Computed values

crystal; space group; theory; result
La3SbTe2; No. 164; r2SCAN+rVV10; "electrons per atom (filled shells, La 5d) 2.1; electrons per atom (filled shells, La 4f) 0.2; band centre from the Fermi level (filled shells, La 4f) -1.97 eV; electrons per atom (filled shells, Sb 5s) 1.5; band centre from the Fermi level (filled shells, Sb 5s) -9.29 eV; electrons per atom (filled shells, Sb 5p) 3.7"
Sn2VF6; P-3m1; r2SCAN+U; "electrons per atom (filled shells, Sn 5s) 1.7; band centre from the valence band top (filled shells, Sn 5s) -5.36 eV; electrons per atom (filled shells, Sn 5p) 0.9; band centre from the valence band top (filled shells, Sn 5p) -5.70 eV; electrons per atom (filled shells, V 3d) 3.4; band centre from the valence band top (filled shells, V 3d) -0.56 eV"
C32H34; No. 2; r2SCAN+rVV10; "electrons per atom (filled shells, C 2p) 3.1; band centre from the valence band top (filled shells, C 2p) -4.56 eV; electrons per atom (filled shells, H 1s) 0.7; band centre from the valence band top (filled shells, H 1s) -5.02 eV"
Cs5HI4; No. 79; r2SCAN+rVV10; "electrons per atom (filled shells, Cs 5p) 6.0; band centre from the valence band top (filled shells, Cs 5p) -8.17 eV; electrons per atom (filled shells, H 1s) 1.6; band centre from the valence band top (filled shells, H 1s) -0.07 eV; electrons per atom (filled shells, I 5p) 5.8; band centre from the valence band top (filled shells, I 5p) -1.65 eV"
Sr2Pb; Pnma; r²SCAN; "electrons per atom (filled shells, Pb 6s) 1.8; band centre from the valence band top (filled shells, Pb 6s) -7.97 eV; electrons per atom (filled shells, Pb 6p) 4.4; band centre from the valence band top (filled shells, Pb 6p) -1.06 eV"
Tl4OIF; No. 11; r2SCAN+rVV10; "electrons per atom (filled shells, I 5p) 5.2; band centre from the valence band top (filled shells, I 5p) -1.62 eV; electrons per atom (filled shells, F 2p) 5.6; band centre from the valence band top (filled shells, F 2p) -3.72 eV"
CaMgB14; No. 74; r²SCAN; "electrons per atom (filled shells, B 2p) 2.5; band centre from the valence band top (filled shells, B 2p) -4.57 eV"
CsZn2Br5; No. 11; r2SCAN+rVV10; "electrons per atom (filled shells, Cs 5p) 6.0; band centre from the valence band top (filled shells, Cs 5p) -6.38 eV; electrons per atom (filled shells, Zn 3d) 10; band centre from the valence band top (filled shells, Zn 3d) -5.71 eV; electrons per atom (filled shells, Br 4p) 5.6; band centre from the valence band top (filled shells, Br 4p) -1.42 eV"
AlTiTaO6; P42nm; r²SCAN; "electrons per atom (filled shells, O 2p) 5.0; band centre from the valence band top (filled shells, O 2p) -2.96 eV"
Bi2NiRuO8; No. 65; r2SCAN+U; "electrons per atom (filled shells, Ru 4d) 5.7; band centre from the valence band top (filled shells, Ru 4d) -3.75 eV; electrons per atom (filled shells, O 2p) 4.9; band centre from the valence band top (filled shells, O 2p) -3.65 eV"
ScCo2GaC; No. 63; r²SCAN; "electrons per atom (filled shells, Ga 4p) 2.5; band centre from the Fermi level (filled shells, Ga 4p) -3.15 eV; electrons per atom (filled shells, C 2p) 3.3; band centre from the Fermi level (filled shells, C 2p) -4.31 eV"
RbInP2Se7; No. 5; r2SCAN+rVV10; "electrons per atom (filled shells, Rb 4p) 6.0; band centre from the valence band top (filled shells, Rb 4p) -10.64 eV; electrons per atom (filled shells, In 5s) 1.0; band centre from the valence band top (filled shells, In 5s) -5.83 eV; electrons per atom (filled shells, In 5p) 1.6; electrons per atom (filled shells, P 3p) 3.0"